Simulation summary

Within HSE06 + SOC, electrons in C11H16N2O6Zn [P1] (remark: The electrons are so heavy that they may hop rather than move in bands, which the calculation assumes) is found to have an absolute Seebeck coefficient S(T = 900 K) at doping level N = 1e+18 cm⁻³ of -758 uV/K, an absolute Seebeck coefficient S(T = 900 K) at doping level N = 1e+19 cm⁻³ of -560 uV/K, an absolute Seebeck coefficient S(T = 900 K) at doping level N = 1e+20 cm⁻³ of -360 uV/K and an absolute Seebeck coefficient S(T = 900 K) at doping level N = 1e+21 cm⁻³ of -151 uV/K.